Calculated properties

TaIrO4 [C2/m], (100) surface, 11.9 Å film by HISS+SOC → calculated smallest direct gap 3.729 eV
monoclinic Tl₃Fr₂I₅(010) [C2/m], thickness t = 7.6 Å by r²SCAN+D3(BJ)-ATM → electron affinity 1.9 eV
trigonal Sn₂PdPt₃La₂(11-20) [P3m1], thickness t = 4.6 Å by r²SCAN → mean distance to the nearest neighbour 2.693 Å, distance between the film's outermost nuclei 2.542 Å, shortest distance between two atoms 2.645 Å
monoclinic ReW₄S₉Te [Cm] by r²SCAN+D3(BJ) → volume 19 Å³/atom
rhombohedral MnIn₂ZnO₆ [R3], Pb on the In site (Pb_In) (site 1 of 2), on 1 of 8 sublattice sites by r²SCAN+rVV10 → net spin moment of the cell 11 μB, largest spin moment on one atom 2.651 μB
monoclinic Ga₃AlHg₂Se₄ [Cm] by LDA → volume 25 Å³/atom
orthorhombic NiPdCo₃ [Cmcm] by GGA-PBEsol → lattice constant a 2.535 Å, lattice constant b 22.32 Å, lattice constant c 4.029 Å, density 9.960 g/cm³, mean distance to the nearest neighbour 2.451 Å, shortest distance between two atoms 2.426 Å
2H delafossite silver aluminum oxide, Pt on the Al site (Pt_Al), doped with 12.5% platinum by r²SCAN+rVV10 (remark: doubtful) → net spin moment of the cell 0.181 μB, largest spin moment on one atom 0.086 μB
orthorhombic Mn₂CrC(110) [Cmcm], thickness t = 5.1 Å by GGA-PBEsol (remark: doubtful) → density of states within about 0.2 eV of the Fermi level 0.826 states/eV per atom, spin polarisation near the Fermi level 1.77 %, largest spin moment on one atom 3.106 μB
SrLaAuSTe2 [Cmcm], (010) surface, 7.2 Å film by TM (remark: doubtful: it includes the strain energy of another functional's geometry) → surface energy 0.6 J/m2
Sc4RhPd2In [R-3m], neutral In-on-Pd antisite, 32-atom cell, from the pure elements by r²SCAN+rVV10 → formation energy 0.9 eV
trigonal Zn₂MgF₆(10-10) [P-31m], thickness t = 17.7 Å by HSE06 → surface energy 0.7 J/m2